Computed values

[PBEsol+D3(BJ)] Al2O5Zn2 (P63/mmc, No. 194), under 4 GPa: volume = 9.9 Å³/atom